Computed values

At the r²SCAN level, a Ga atom (bonded to 4 O; 3.99 Å from the defect) at an O vacancy (charge +2; the missing O was bonded to 3 In and 1 Ga; nearest metals In at 2.4 Å, In at 2.6 Å, Ga at 2.7 Å, In at 3.0 Å and Zn at 3.6 Å) in low-density amorphous InGaZnO4 (4.75 g/cm³) (remark: not checked against measurements; a learned potential made the glass; the structure isn't a minimum in HSE06; includes a lasting rearrangement of the glass; without the cell's charged background, about 0.2 eV higher per unit of positive charge; with the core hole its sign may differ) shows an initial-state Ga 1s binding-energy shift (relative to its element's mean in the defect-free film) of 0.05 eV and an initial-state Ga 1s binding-energy shift (relative to the same atom without the defect) of -0.03 eV.